{"compound": "RhPd₂Be₃", "space_group": "P4/mmm, no. 123", "method": "r2SCAN", "plasma energy ħω_p [eV]": 5.99, "rms electron group velocity at EF [×10⁵ m/s]": 10.7, "figure of merit ρ0λ [×10⁻¹⁶ Ω m²]": 15.1, "lowest free-carrier plasma energy [eV]": 5.82, "maximum Drude plasma frequency [eV]": 6.07, "resistivity scaling figure of merit ρλ for the best axis [×10⁻¹⁶ Ω m²]": 14.8}
{"compound": "FeNi6Pd2", "space_group": "C2/m", "method": "r2SCAN", "plasma energy ħω_p [eV]": 5.53, "rms electron group velocity at EF [×10⁵ m/s]": 4.26, "figure of merit ρ0λ [×10⁻¹⁶ Ω m²]": 9.16, "lowest free-carrier plasma energy [eV]": 5.10, "maximum Drude plasma frequency [eV]": 5.91, "resistivity scaling figure of merit ρλ for the best axis [×10⁻¹⁶ Ω m²]": 8.62}
{"compound": "K₂CaInSb₂", "space_group": "Ibam, no. 72", "method": "r²SCAN+rVV10", "plasma energy ħω_p [eV]": 2.04, "rms electron group velocity at EF [×10⁵ m/s]": 5.13, "figure of merit ρ0λ [×10⁻¹⁶ Ω m²]": 61.8, "lowest free-carrier plasma energy [eV]": 0.62, "maximum Drude plasma frequency [eV]": 2.94, "resistivity scaling figure of merit ρλ for the best axis [×10⁻¹⁶ Ω m²]": 31.8}
{"compound": "LaPdGe₂", "space_group": "Immm, no. 71", "method": "r2SCAN", "plasma energy ħω_p [eV]": 3.39, "rms electron group velocity at EF [×10⁵ m/s]": 5.01, "figure of merit ρ0λ [×10⁻¹⁶ Ω m²]": 23.0, "lowest free-carrier plasma energy [eV]": 2.42, "maximum Drude plasma frequency [eV]": 3.93, "resistivity scaling figure of merit ρλ for the best axis [×10⁻¹⁶ Ω m²]": 17.7}
{"compound": "U₂Cu₄As₅", "space_group": "I4/mmm, no. 139", "method": "r2SCAN", "plasma energy ħω_p [eV]": 2.86, "rms electron group velocity at EF [×10⁵ m/s]": 3.48, "figure of merit ρ0λ [×10⁻¹⁶ Ω m²]": 23.0, "lowest free-carrier plasma energy [eV]": 0.98, "maximum Drude plasma frequency [eV]": 3.43, "resistivity scaling figure of merit ρλ for the best axis [×10⁻¹⁶ Ω m²]": 16.3}
{"compound": "Ni₈RhTe₈", "space_group": "Fm3̄m, no. 225", "method": "r2SCAN", "plasma energy ħω_p [eV]": 2.91, "rms electron group velocity at EF [×10⁵ m/s]": 2.85, "figure of merit ρ0λ [×10⁻¹⁶ Ω m²]": 18.7}
{"compound": "ScPtIn₅", "space_group": "P4/mmm, no. 123", "method": "r2SCAN", "plasma energy ħω_p [eV]": 5.23, "rms electron group velocity at EF [×10⁵ m/s]": 7.96, "figure of merit ρ0λ [×10⁻¹⁶ Ω m²]": 14.9, "lowest free-carrier plasma energy [eV]": 3.74, "maximum Drude plasma frequency [eV]": 5.84, "resistivity scaling figure of merit ρλ for the best axis [×10⁻¹⁶ Ω m²]": 12.1}
{"compound": "AgZnIn", "space_group": "P4/nmm, no. 129", "method": "r2SCAN", "plasma energy ħω_p [eV]": 7.11, "rms electron group velocity at EF [×10⁵ m/s]": 12.7, "figure of merit ρ0λ [×10⁻¹⁶ Ω m²]": 12.9, "lowest free-carrier plasma energy [eV]": 5.18, "maximum Drude plasma frequency [eV]": 7.89, "resistivity scaling figure of merit ρλ for the best axis [×10⁻¹⁶ Ω m²]": 10.8}